Relaxed structures from a DFT study of interstitial O near the interface of amorphous HfO2 on amorphous InGaZn4O7

They can include metastable forms and reference structures, such as a clean host or a free molecule. Learned potentials proposed many of the starting structures, and made any amorphous part.

A periodic cell (Ga11Hf40In11O158Zn44, charge +1, net moment 1 μB), relaxed in r2SCAN:
264
Lattice="11 0 0 0 11 0 0 0 26.5684" pbc="T T T"
O 4.362 8.629 0.11
O 10.943 7.081 0.556
O 2.947 6.473 0.685
In 1.491 2.466 0.831
O 6.767 9.004 0.885
O 9.732 9.462 0.881
Zn 0.156 10.767 1.069
Zn 7.436 7.21 1.179
O 6.283 5.669 1.446
Zn 6.083 1.675 1.548
O 1.315 4.432 1.472
Zn 2.871 8.361 1.488
O 1.861 9.95 1.492
O 5.134 10.976 1.501
In 8.034 10.479 1.589
O 10.911 1.554 2.04
Zn 4.465 6.045 1.96
Zn 3.316 0.046 2.175
Zn 10.253 7.93 2.204
O 7.906 1.385 2.39
O 2.68 1.868 2.458
O 5.498 3.201 2.514
Zn 5.538 9.16 2.509
O 8.956 4.123 2.688
Zn 6.981 4.365 2.738
Ga 9.379 2.367 2.812
O 8.503 7.298 2.822
O 4.253 7.81 2.877
Zn 1.531 5.155 3.21
O 3.526 5.4 3.591
O 0.183 6.506 3.645
O 7.064 9.937 3.566
Zn 1.059 1.847 3.726
In 3.819 3.211 3.699
O 10.326 9.186 3.918
O 4.03 10.587 4.011
In 9.1 5.723 4.135
Zn 5.833 0.223 4.4
O 1.799 3.526 4.439
O 10.04 1.891 4.541
Zn 8.265 8.721 4.486
O 7.15 4.879 4.645
Ga 3.654 7.022 4.625
O 2.241 8.355 4.572
Zn 10.209 10.949 4.735
Ga 0.459 7.954 4.772
O 5.092 2.071 5.01
O 1.326 0.302 5.091
Ga 2.785 10.028 5.175
Zn 6.43 3.361 5.504
O 8.324 7.206 5.679
O 5.104 7.386 5.7
Zn 1.11 4.693 5.907
O 10.109 4.974 5.865
Zn 9.617 3.083 6.125
Zn 6.575 6.151 6.106
O 8.925 10.38 6.085
O 2.451 6.106 6.228
O 6.049 10.855 6.384
Ga 1.226 1.366 6.637
O 0.144 7.936 6.577
O 7.825 2.423 6.735
Zn 5.405 8.987 6.739
Zn 4.715 1.324 6.755
Ga 7.737 0.506 6.932
O 0.522 3.017 6.926
O 5.387 4.503 6.875
O 3.341 9.491 6.887
In 9.507 6.584 7.334
O 2.896 1.135 7.389
Zn 10.25 9.571 7.365
Zn 3.751 5.306 7.479
Zn 2.038 7.683 7.541
O 0.109 0.332 7.685
O 7.658 5.537 7.968
O 6.38 8.352 8.344
In 6.613 3.666 8.425
O 5.265 2.028 8.496
Ga 2.7 10.475 8.46
O 7.736 0.28 8.744
Zn 0.678 3.899 8.722
O 10.715 5.576 8.736
O 9.437 8.403 8.742
O 3.516 6.913 8.831
O 1.477 9.119 8.816
O 2.641 4.164 8.873
Zn 3.348 2.372 9.198
Ga 0.256 0.943 9.429
Zn 4.66 8.373 9.441
Zn 5.773 0.553 9.617
In 6.758 6.474 9.6
O 4.223 10.265 9.591
O 2.062 0.795 9.815
O 10.698 2.615 9.807
In 7.741 9.356 9.788
O 5.366 4.909 10.023
In 10.977 8.96 10.306
Zn 8.29 1.367 10.417
O 7.386 3.132 10.408
In 3.307 5.525 10.441
O 10.126 10.895 10.377
Ga 10.302 5.929 10.466
O 8.448 6.136 10.873
O 6.068 8.009 10.851
O 4.089 2.111 11.033
O 0.567 7.122 11.057
O 6.927 10.992 11.089
Zn 5.586 3.367 11.358
In 3.334 0 11.515
O 8.959 8.875 11.492
Zn 8.428 4.286 11.634
O 10.427 4.565 11.725
Zn 10.779 2.64 11.766
O 1.591 9.807 11.913
O 2.295 4.602 12.067
O 3.717 6.9 12.086
Zn 2.076 7.967 12.162
Zn 9.421 10.64 12.233
O 9.091 1.614 12.284
Zn 2.749 2.678 12.388
Zn 8.299 7.4 12.536
Ga 5.172 7.96 12.555
O 4.708 9.749 12.577
Zn 6.378 10.785 12.929
O 1.02 1.834 12.974
Zn 0.576 5.451 13.066
O 5.141 4.017 13.16
O 3.703 0.952 13.449
O 6.543 7.034 13.407
O 8.177 4.115 13.557
Zn 3.487 5.132 13.603
Zn 1.039 10.882 13.681
O 6.533 1.618 13.771
Ga 8.261 2.28 13.843
O 1.38 7.13 13.758
O 9.533 6.675 13.878
O 10.203 9.987 13.871
Zn 6.476 5.097 13.963
Zn 10.734 8.134 14.306
O 7.146 9.588 14.277
O 2.951 3.221 14.395
O 10.928 4.28 14.636
Zn 4.066 10.269 14.585
Hf 4.799 2.24 14.668
O 4.503 8.218 14.717
O 2.166 9.745 14.879
Hf 1.136 2.707 14.982
O 9.287 1.527 15.172
Hf 9.267 5.264 15.328
O 3.092 5.769 15.426
Hf 2.56 7.726 15.398
Hf 8.726 10.332 15.359
Hf 6.491 7.848 15.511
O 0.957 0.882 15.623
O 7.243 5.9 15.606
O 4.748 0.688 16.008
O 5.096 3.772 16.033
O 0.621 7.942 16.137
O 8.446 8.352 16.109
O 8.177 3.768 16.226
O 7.517 0.451 16.55
O 10.227 10.005 16.615
O 1.827 3.326 16.819
Hf 1.286 10.273 16.859
O 5.339 6.539 17.009
O 5.852 9.083 17.011
Hf 3.379 4.65 17.107
O 9.787 6.02 17.123
Hf 8.714 2.067 17.196
O 2.873 8.757 17.181
Hf 6.572 4.706 17.356
Hf 10.069 8.03 17.44
Hf 5.814 0.05 17.654
O 1.912 0.68 18.103
O 10.221 3.506 18.055
Hf 4.439 7.907 18.175
O 10.106 1.022 18.304
O 7.209 2.832 18.307
O 2.944 6.208 18.342
Hf 0.88 2.296 18.498
O 4.86 4.244 18.503
O 0.313 9.357 18.625
O 7.65 5.817 18.747
O 8.732 8.634 18.925
O 7.434 0.236 19.019
O 4.693 9.859 18.965
O 5.062 1.471 19.219
Hf 9.537 5.093 19.177
O 2.273 3.761 19.258
O 0.249 6.8 19.33
Hf 9.306 10.587 19.559
O 5.574 7.378 19.828
Hf 4.151 3.207 20.085
Hf 1.805 5.631 20.099
Hf 7.15 1.961 20.274
Hf 7.614 7.619 20.25
O 8.59 3.604 20.372
Hf 1.01 8.714 20.36
O 0.561 1.978 20.506
O 2.355 10.25 20.573
Hf 4.316 10.933 20.561
O 10.89 4.636 20.74
O 2.684 7.528 20.673
O 8.909 1.092 20.857
O 8.919 6.35 20.949
O 10.825 10.305 21.032
O 5.863 3.379 21.129
O 3.28 1.628 21.176
O 3.557 4.984 21.204
O 8.305 9.489 21.297
O 6.114 0.506 21.447
Hf 9.943 2.711 21.564
Hf 4.646 7.331 21.67
Hf 1.499 0.671 21.767
O 4.691 9.4 21.889
O 10.901 7.911 22.036
O 6.681 7.924 22.129
O 1.362 5.862 22.327
Hf 10.17 5.855 22.47
Hf 6.624 9.979 22.644
O 7.845 2.532 22.747
O 5.704 5.85 22.686
O 10.795 1.113 22.948
Hf 9.881 9.823 22.86
O 1.759 3.181 22.994
Hf 6.494 4.033 22.99
O 1.467 9.656 23.005
O 10.29 3.894 23.204
Hf 2.935 4.653 23.156
O 3.532 7.248 23.376
Hf 1.499 7.644 23.43
O 8.239 5.432 23.488
O 4.599 3.436 23.636
O 8.256 10.846 23.589
O 2.338 0.844 23.689
O 8.829 8.214 23.768
Hf 7.088 7.087 24.075
O 5.678 0.673 24.289
Hf 0.471 2.443 24.49
O 10.933 6.683 24.469
O 6.106 8.95 24.473
Hf 3.887 1.746 24.604
Hf 7.733 1.481 24.653
O 10.694 9.665 24.785
Zn 9.112 4.123 24.898
O 2.445 5.619 24.886
Hf 1.752 10.355 25
O 9.5 2.098 25.148
O 7.098 3.553 25.071
O 5.603 6.237 25.278
O 2.074 8.358 25.274
O 2.343 2.78 25.531
Hf 3.85 7.151 25.494
Hf 9.836 8.044 25.649
O 10.97 4.085 25.743
O 3.601 10.975 25.701
O 8.167 6.96 25.925
O 0.767 0.834 26.033
Hf 5.523 10.196 26.049
Zn 6.305 4.753 26.33
O 7.202 0.493 26.403
Hf 1.083 5.606 26.427
O 4.868 2.404 26.479
O 4.58 3.701 26.536

A periodic cell (Ga11Hf40In11O158Zn44, charge +1, net moment 1 μB), relaxed in r2SCAN:
264
Lattice="11 0 0 0 11 0 0 0 26.5684" pbc="T T T"
O 4.391 8.621 0.103
O 3.883 2.554 0.176
O 2.946 6.48 0.612
O 10.956 7.126 0.581
In 1.297 2.623 0.781
O 6.756 9.013 0.909
O 9.714 9.502 0.93
Zn 0.111 10.844 1.012
Zn 7.379 7.184 1.168
O 1.845 10.004 1.256
O 1.347 4.543 1.418
O 6.196 5.633 1.403
Zn 2.833 8.393 1.397
Zn 6.12 1.662 1.546
O 5.106 10.998 1.507
In 8.011 10.47 1.659
Zn 4.397 6.072 1.946
O 10.797 1.595 1.99
Zn 3.256 0.112 2.073
Zn 10.197 7.935 2.218
O 2.524 1.894 2.396
O 5.43 3.187 2.449
O 7.843 1.348 2.521
Zn 5.468 9.178 2.509
O 8.877 4.127 2.683
Zn 6.894 4.369 2.745
Ga 9.303 2.377 2.843
O 8.444 7.288 2.811
O 4.163 7.835 2.843
Zn 1.488 5.194 3.194
In 3.743 3.199 3.628
O 3.489 5.41 3.578
O 0.128 6.518 3.647
O 6.988 9.914 3.591
Zn 0.986 1.861 3.704
O 10.269 9.192 3.927
O 3.942 10.635 3.949
In 9.038 5.728 4.134
Zn 5.758 0.243 4.373
O 1.735 3.553 4.397
O 10.019 1.904 4.545
Zn 8.207 8.734 4.519
O 7.081 4.893 4.632
Ga 3.599 7.037 4.613
O 2.187 8.374 4.561
Ga 0.408 7.963 4.778
Zn 10.17 10.955 4.75
O 5.022 2.101 4.981
O 1.274 0.317 5.079
Ga 2.742 10.05 5.15
Zn 6.364 3.378 5.507
O 8.277 7.204 5.684
O 5.064 7.413 5.665
Zn 1.069 4.707 5.885
O 10.063 4.982 5.856
Zn 9.581 3.094 6.136
Zn 6.522 6.169 6.106
O 8.877 10.382 6.085
O 2.414 6.121 6.215
O 5.998 10.879 6.359
Ga 1.188 1.379 6.627
O 0.102 7.946 6.581
Zn 4.672 1.352 6.737
O 7.782 2.434 6.718
Zn 5.365 9.003 6.73
Ga 7.687 0.517 6.921
O 0.495 3.036 6.915
O 5.357 4.53 6.882
O 3.308 9.513 6.862
In 9.474 6.591 7.335
O 2.858 1.149 7.376
Zn 10.213 9.588 7.373
Zn 3.709 5.319 7.476
Zn 2.003 7.697 7.539
O 0.064 0.355 7.676
O 7.638 5.54 7.973
O 6.351 8.361 8.325
In 6.583 3.68 8.431
O 5.236 2.041 8.481
Ga 2.684 10.489 8.45
O 7.701 0.289 8.733
Zn 0.663 3.911 8.716
O 10.703 5.591 8.727
O 9.407 8.413 8.744
O 3.487 6.927 8.825
O 1.446 9.143 8.8
O 2.625 4.177 8.874
Zn 3.328 2.384 9.201
Ga 0.244 0.954 9.424
Zn 4.645 8.378 9.435
Zn 5.755 0.57 9.609
In 6.753 6.484 9.605
O 4.206 10.274 9.58
O 2.051 0.809 9.808
O 10.69 2.628 9.805
In 7.715 9.369 9.791
O 5.358 4.92 10.027
In 10.959 8.973 10.306
Zn 8.28 1.373 10.42
O 7.377 3.139 10.405
In 3.301 5.54 10.444
O 10.109 10.91 10.371
Ga 10.3 5.938 10.462
O 6.068 8.029 10.84
O 8.448 6.143 10.873
O 4.09 2.118 11.029
O 0.563 7.137 11.049
O 6.912 0.011 11.085
Zn 5.585 3.38 11.369
In 3.339 0.009 11.519
O 8.954 8.892 11.49
Zn 8.431 4.289 11.63
O 10.432 4.573 11.718
Zn 10.779 2.645 11.765
O 1.594 9.82 11.906
O 2.304 4.618 12.073
O 3.725 6.927 12.068
Zn 2.078 7.98 12.152
Zn 9.426 10.652 12.241
O 9.091 1.622 12.287
Zn 2.756 2.687 12.385
Zn 8.32 7.41 12.537
Ga 5.181 7.974 12.559
O 4.724 9.764 12.575
Zn 6.389 10.804 12.938
O 1.028 1.834 12.964
Zn 0.579 5.462 13.062
O 5.152 4.036 13.17
O 6.563 7.049 13.4
O 3.719 0.96 13.456
O 8.19 4.124 13.555
Zn 3.486 5.127 13.631
Zn 1.054 10.888 13.684
O 6.542 1.635 13.781
O 1.403 7.134 13.752
Ga 8.273 2.291 13.857
O 9.558 6.681 13.874
O 10.223 9.992 13.87
Zn 6.494 5.113 13.962
Zn 10.757 8.139 14.317
O 7.179 9.606 14.277
O 2.962 3.227 14.374
O 10.94 4.284 14.626
Zn 4.088 10.283 14.59
Hf 4.809 2.256 14.684
O 4.531 8.224 14.706
O 2.187 9.755 14.877
Hf 1.148 2.711 14.97
O 9.312 1.536 15.175
Hf 9.284 5.269 15.327
Hf 2.589 7.728 15.388
Hf 8.758 10.345 15.37
O 3.105 5.773 15.462
Hf 6.525 7.864 15.508
O 0.978 0.894 15.639
O 7.267 5.912 15.602
O 4.774 0.696 16.017
O 5.101 3.778 16.058
O 0.655 7.932 16.138
O 8.475 8.358 16.113
O 8.193 3.771 16.223
O 7.543 0.467 16.555
O 10.269 9.991 16.608
O 1.857 3.335 16.79
Hf 1.327 10.265 16.858
O 5.377 6.551 17.013
O 5.892 9.099 17.008
O 9.815 6.024 17.118
Hf 8.736 2.08 17.216
Hf 3.394 4.669 17.163
O 2.916 8.748 17.169
Hf 6.602 4.722 17.37
Hf 10.105 8.034 17.447
Hf 5.847 0.072 17.664
O 1.986 0.659 18.091
O 10.246 3.506 18.067
Hf 4.489 7.921 18.172
O 10.153 1.006 18.259
O 7.264 2.878 18.345
Hf 0.926 2.271 18.441
O 3.001 6.239 18.421
O 4.901 4.273 18.523
O 0.378 9.34 18.624
O 7.692 5.843 18.756
O 8.779 8.659 18.939
O 7.495 0.283 19.026
O 4.721 9.872 18.961
O 5.106 1.475 19.211
O 2.317 3.774 19.195
Hf 9.585 5.112 19.176
O 0.277 6.774 19.337
Hf 9.357 10.617 19.575
O 5.602 7.409 19.851
Hf 4.179 3.204 20.089
Hf 1.832 5.597 20.154
Hf 7.217 1.994 20.316
Hf 7.652 7.641 20.26
O 0.599 1.899 20.413
O 8.662 3.636 20.422
Hf 1.047 8.713 20.378
O 2.409 10.231 20.649
Hf 4.365 10.95 20.564
O 10.943 4.629 20.738
O 2.674 7.475 20.829
O 8.995 1.144 20.859
O 8.959 6.37 20.957
O 10.869 10.283 21.04
O 5.904 3.425 21.102
O 3.325 1.633 21.159
O 3.476 4.806 21.312
O 8.355 9.525 21.316
O 6.169 0.527 21.445
Hf 10.095 2.751 21.521
Hf 4.69 7.368 21.71
Hf 1.549 0.706 21.802
O 4.78 9.426 21.869
O 10.972 7.87 22.045
O 6.75 7.937 22.153
O 1.357 5.765 22.401
Hf 10.153 5.892 22.512
O 1.449 2.947 22.64
Hf 6.68 10 22.646
O 5.715 5.883 22.693
O 7.767 2.507 22.762
Hf 9.963 9.845 22.897
O 10.778 1.024 22.965
Hf 6.447 4.039 22.983
O 1.385 9.648 23.09
O 10.234 3.905 23.242
Hf 2.714 4.337 23.215
O 3.643 7.533 23.432
Hf 1.596 7.589 23.421
O 8.258 5.464 23.503
O 4.575 3.368 23.584
O 8.3 10.839 23.633
O 2.462 0.796 23.7
O 8.92 8.206 23.776
Hf 7.132 7.097 24.097
O 5.717 0.634 24.288
Hf 0.384 2.429 24.42
O 10.965 6.695 24.519
O 6.169 8.947 24.499
Hf 7.725 1.489 24.629
Hf 3.949 1.708 24.717
O 2.463 5.734 24.75
Zn 9.097 4.145 24.943
O 10.68 9.795 24.919
O 2.316 3.099 25.02
Hf 1.772 10.336 25.048
O 7.127 3.577 25.058
O 9.49 2.097 25.187
O 5.636 6.18 25.28
O 2.042 8.34 25.311
Hf 3.92 7.167 25.449
Hf 9.862 8.099 25.678
O 3.652 10.947 25.743
O 10.986 4.088 25.791
O 0.906 1.014 26.021
O 8.185 7.027 25.952
Hf 5.57 10.181 26.063
O 5.16 2.75 26.342
Zn 6.197 4.643 26.336
Hf 1.097 5.717 26.331
O 7.181 0.566 26.471

A periodic cell (Ga11Hf40In11O158Zn44, charge +2), relaxed in r2SCAN:
264
Lattice="11 0 0 0 11 0 0 0 26.5684" pbc="T T T"
O 4.301 8.642 0.211
O 10.899 7.089 0.519
O 3.055 6.324 0.64
Zn 10.786 0.042 0.783
In 1.466 2.56 0.828
O 9.639 9.54 0.841
O 6.701 8.945 0.957
Zn 7.387 7.114 1.148
O 6.251 5.528 1.299
Zn 5.889 1.86 1.443
O 5.204 0.016 1.533
O 1.256 4.495 1.491
O 1.63 10.279 1.503
Zn 3.058 8.068 1.628
In 7.897 10.511 1.624
O 10.792 1.669 1.945
Zn 4.492 5.794 2.042
O 1.42 8.965 1.953
Zn 3.397 0.121 2.149
Zn 10.274 8.028 2.176
O 7.745 1.482 2.305
O 2.594 1.845 2.459
O 5.298 3.345 2.538
Zn 5.558 9.074 2.605
O 8.884 4.157 2.681
Zn 6.922 4.358 2.728
Ga 9.258 2.394 2.773
O 8.492 7.319 2.771
O 4.39 7.631 2.985
Zn 1.442 5.152 3.248
O 7.055 9.957 3.607
Zn 0.934 1.816 3.677
O 3.42 5.36 3.657
O 0.132 6.514 3.663
In 3.692 3.181 3.79
O 4.005 10.493 3.943
O 10.273 9.183 3.967
In 9.056 5.752 4.111
Zn 5.787 0.228 4.394
O 1.679 3.48 4.446
O 9.953 1.869 4.485
Zn 8.265 8.723 4.495
O 7.093 4.879 4.632
O 2.239 8.309 4.617
Ga 3.621 6.946 4.717
Ga 0.436 7.952 4.78
Zn 10.159 10.946 4.75
O 5.037 2.037 5.005
O 1.308 0.3 5.068
Ga 2.761 10.009 5.162
Zn 6.379 3.35 5.49
O 8.28 7.197 5.673
O 5.053 7.336 5.806
Zn 1.042 4.682 5.925
O 10.049 4.964 5.851
Zn 9.566 3.073 6.097
Zn 6.553 6.126 6.13
O 8.897 10.376 6.111
O 2.407 6.066 6.265
O 6.015 10.844 6.38
Ga 1.204 1.363 6.62
O 0.116 7.92 6.587
O 7.777 2.413 6.716
Zn 4.694 1.306 6.777
Zn 5.379 8.979 6.768
Ga 7.699 0.5 6.937
O 0.457 2.995 6.924
O 5.347 4.463 6.874
O 3.334 9.528 6.877
In 9.474 6.573 7.33
O 2.867 1.158 7.39
Zn 10.226 9.559 7.374
Zn 3.73 5.287 7.51
Zn 1.987 7.647 7.574
O 0.118 0.304 7.679
O 7.614 5.538 7.962
In 6.587 3.657 8.43
O 6.366 8.355 8.37
O 5.238 2.018 8.514
Ga 2.676 10.477 8.452
O 7.711 0.282 8.748
Zn 0.643 3.884 8.722
O 10.693 5.571 8.728
O 3.493 6.907 8.844
O 9.42 8.389 8.751
O 1.474 9.105 8.825
O 2.606 4.155 8.889
Zn 3.322 2.368 9.206
Ga 0.237 0.932 9.42
Zn 4.637 8.368 9.458
Zn 5.763 0.538 9.62
In 6.735 6.474 9.614
O 4.202 10.263 9.591
O 2.043 0.791 9.815
O 10.663 2.598 9.804
In 7.736 9.355 9.799
O 5.343 4.904 10.02
In 10.968 8.949 10.311
Zn 8.283 1.37 10.419
O 7.37 3.131 10.408
O 10.111 10.88 10.371
In 3.284 5.523 10.452
Ga 10.289 5.927 10.462
O 8.434 6.135 10.872
O 6.04 8.009 10.871
O 4.068 2.111 11.049
O 0.562 7.11 11.06
O 6.92 10.989 11.092
Zn 5.577 3.369 11.362
O 8.954 8.872 11.504
In 3.316 10.996 11.505
Zn 8.42 4.283 11.633
O 10.419 4.56 11.717
Zn 10.77 2.635 11.762
O 1.584 9.802 11.919
O 2.286 4.598 12.075
O 3.708 6.896 12.109
Zn 2.062 7.961 12.178
Zn 9.428 10.637 12.239
O 9.086 1.606 12.286
Zn 2.744 2.679 12.398
Zn 8.295 7.395 12.542
Ga 5.162 7.961 12.582
O 4.712 9.768 12.591
Zn 6.402 10.79 12.935
O 1.016 1.834 12.968
Zn 0.559 5.455 13.065
O 5.141 4.025 13.162
O 6.543 7.039 13.424
O 3.674 0.942 13.458
O 8.178 4.116 13.557
Zn 3.489 5.147 13.597
Zn 1.047 10.88 13.684
O 6.532 1.626 13.768
Ga 8.267 2.283 13.85
O 1.377 7.126 13.779
O 9.544 6.67 13.871
O 10.21 9.989 13.882
Zn 6.481 5.098 13.971
Zn 10.731 8.134 14.313
O 7.157 9.595 14.284
O 2.955 3.211 14.381
O 10.932 4.276 14.631
Zn 4.078 10.268 14.572
Hf 4.81 2.257 14.679
O 4.509 8.235 14.711
O 2.184 9.74 14.872
Hf 1.132 2.701 14.979
O 9.31 1.536 15.172
Hf 9.278 5.266 15.33
O 3.109 5.771 15.421
Hf 2.568 7.727 15.413
Hf 8.737 10.34 15.365
Hf 6.513 7.853 15.525
O 0.969 0.867 15.606
O 7.261 5.903 15.611
O 4.755 0.682 15.988
O 5.103 3.77 16.032
O 0.63 7.983 16.147
O 8.471 8.354 16.108
O 8.194 3.769 16.224
O 7.521 0.478 16.529
O 10.226 10.025 16.649
O 1.839 3.325 16.803
Hf 1.301 10.282 16.864
O 5.361 6.569 17.006
O 5.869 9.104 17.008
Hf 3.388 4.653 17.108
O 9.817 6.025 17.119
Hf 8.725 2.076 17.201
O 2.892 8.778 17.181
Hf 6.598 4.727 17.367
Hf 10.09 8.029 17.466
Hf 5.832 0.069 17.648
O 1.938 0.699 18.086
O 10.238 3.512 18.071
Hf 4.458 7.929 18.183
O 10.146 1.036 18.295
O 7.234 2.858 18.313
O 2.957 6.233 18.313
Hf 0.909 2.313 18.507
O 4.88 4.274 18.494
O 0.326 9.382 18.647
O 7.677 5.82 18.738
O 8.743 8.654 18.923
O 7.478 0.268 18.995
O 4.711 9.885 18.96
O 5.088 1.496 19.202
O 2.299 3.802 19.229
Hf 9.555 5.115 19.182
O 0.254 6.824 19.318
Hf 9.343 10.594 19.555
O 5.622 7.423 19.829
Hf 4.173 3.237 20.078
Hf 1.829 5.675 20.077
Hf 7.183 1.978 20.272
Hf 7.642 7.685 20.296
O 8.615 3.635 20.378
Hf 1.055 8.774 20.379
O 0.604 1.999 20.512
Hf 4.338 10.973 20.546
O 2.737 7.573 20.613
O 2.376 10.313 20.562
O 10.918 4.665 20.746
O 8.956 1.122 20.832
O 8.945 6.39 20.96
O 5.888 3.395 21.108
O 10.855 10.346 21.052
O 3.31 1.674 21.159
O 3.579 5.019 21.188
O 8.329 9.515 21.29
O 6.148 0.515 21.43
Hf 9.982 2.741 21.558
Hf 4.668 7.375 21.657
Hf 1.564 0.726 21.816
O 4.682 9.443 21.889
O 10.938 7.981 22.063
O 6.682 7.989 22.172
O 1.393 5.937 22.299
Hf 10.215 5.897 22.462
O 5.758 5.875 22.634
O 7.875 2.53 22.703
Hf 6.557 10.037 22.714
Hf 9.862 9.858 22.838
Hf 6.528 4.052 22.948
O 10.836 1.164 22.957
O 1.748 3.279 22.953
O 1.608 9.716 22.998
Hf 2.969 4.715 23.14
O 10.301 3.93 23.207
O 3.565 7.258 23.357
O 8.271 5.462 23.485
Hf 1.529 7.691 23.464
O 4.621 3.485 23.627
O 8.259 10.878 23.563
O 2.397 0.996 23.751
O 8.808 8.264 23.776
Hf 7.08 7.075 24.095
O 5.697 0.59 24.246
Hf 0.544 2.512 24.456
O 10.934 6.731 24.456
O 5.974 8.865 24.536
Hf 7.736 1.479 24.663
Hf 4.051 1.885 24.835
O 2.419 5.728 24.84
O 10.754 9.7 24.754
Zn 9.115 4.122 24.878
Hf 1.817 10.436 24.949
O 7.158 3.555 24.974
O 9.52 2.119 25.14
O 5.576 6.11 25.252
O 2.145 8.434 25.28
Hf 3.903 7.177 25.486
O 2.407 2.938 25.573
Hf 9.821 8.097 25.633
O 10.984 4.117 25.729
O 3.62 0.047 25.804
O 8.142 7.034 25.915
O 0.813 0.937 25.99
Hf 5.518 10.173 26.085
O 7.271 0.344 26.311
Zn 5.924 4.424 26.258
O 5.135 2.62 26.372
Hf 1.082 5.645 26.412
